{"compound": "CsRh4P12", "space_group": "Im-3", "method": "GGA-PBE", "density [g cm⁻³]": 5.55, "energy above the convex hull of competing phases [meV atom⁻¹]": 74, "cohesion energy [eV/atom]": 4.39, "electronic density of states at the Fermi level N(EF) [per eV per atom]": 0.31}
{"compound": "Fe3Li5O8", "space_group": "#35", "method": "r2SCAN+U", "theoretical energy band gap [eV]": 0.5}
{"compound": "AuKSb", "space_group": "#63", "method": "r²SCAN", "volume per atom [A^3/atom]": 33}
{"compound": "Ga2Co3Sr", "space_group": "#191", "method": "r²SCAN", "maximum magnetic moment on an individual atom [μ_B]": 1.45, "volume magnetization μ0M [T]": 0.42, "abs(P(EF)) [%]": 35, "E(lowest non-FM order) − E(FM) [meV per magnetic atom]": 24}